Calculated properties

Compound & Symmetry & System & Method & Result \\
\hline
MnCu$_3$Al$_6$ & P3m1 & (11$\bar{2}$0) surface, 6.1 Å thick film & HSE12s & E$_{vac}$ − E$_F$ 4.43 eV \\
Zr5O8 & R-3m & - & MACE-MPA-0 (machine-learned potential) & formation enthalpy -2.98 eV atom⁻¹ \\